Simulation summary

formula & space group & theory & B0 [GPa] \\
\hline
GdWO₄Cl & C2/m, #12 & r2SCAN & 74 \\